DFT results

crystal & system & theory & remark & result \\
\hline
W_Ru substitutional defect in amorphous Ru₄₆W₂₈N₂₆ & unweighted average over sites & PBEsol on r2SCAN geometries & not checked against measurements; a learned potential made the glass; only 1 site gave a value; sites were chosen for an easy hop of the host's atom & solute–vacancy binding energy for an adjacent Ru vacancy (positive = attraction) 0.01 eV; vacancy-hop activation energy relative to Ru self-diffusion (migration barrier difference minus binding energy) -0.45 eV \\
Re on Ru's site in amorphous Ru70Ta30 & mean over sites & PBEsol on r2SCAN geometries & not checked against measurements; a learned potential made the glass; sites were chosen for an easy hop of the host's atom & solute–vacancy binding energy for an adjacent Ru vacancy (positive = attraction) 0.02 eV; hopping barrier to a neighbouring vacant Ru site 0.43 eV \\
Sn on Ru's site in amorphous Ru70Ta30 & mean over sites & PBEsol on r2SCAN geometries & not checked against measurements; a learned potential made the glass; sites were chosen for an easy hop of the host's atom & solute–vacancy binding energy for an adjacent Ru vacancy (positive = attraction) 0.73 eV \\